crystal; system; method; remark; result
OH-covered SiO₂ (0001) surface (α-quartz model) with 9.7 silanediol-type hydroxyls per nm², counted as OH; etch step (*O)2Si(OH)2 + HI(g) → (*O)2SiI(OH) + H2O(g) (HI replacing OH), 1.44 nm² slab cell; RPBE//r²SCAN+rVV10; not checked against measurements; "ΔE_ads before reaction (negative if bound) 0.13 eV; net reaction energy including product desorption, relative to the separated reactants 0.80 eV; energy of the adsorbed products relative to the separated reactants, before desorption 0.56 eV; ΔE_des of the gaseous product 0.23 eV"
silicon (100)-(2×1) with a single chlorine on each dimer atom; etch step (*Si)2(*SiCl)Si• + SF4(g) → (*Si)2(*SiCl)SiF + SF3(g) (the dangling bond taking F from SF4), 1.18 nm² slab cell; rev-vdW-DF2//r²SCAN+rVV10; not checked against measurements; "ΔE_ads before reaction (negative if bound) -0.32 eV; net reaction energy including product desorption, relative to the separated reactants -1.67 eV; energy of the adsorbed products relative to the separated reactants, before desorption -1.87 eV; ΔE_des of the gaseous product 0.20 eV"
clean Ge(001)-2x1, Si top layer; reaction PH3(g) → PH2* + H* (dissociative adsorption) at the two atoms of one dimer (bare Si and bare Si), in-plane supercell area 2.56 nm²; rev-vdW-DF2//r²SCAN+rVV10; not checked against measurements; "adsorption energy of the reactant before it reacts (negative values mean binding) -1.07 eV; energy of the product relative to the separated reactants -2.08 eV"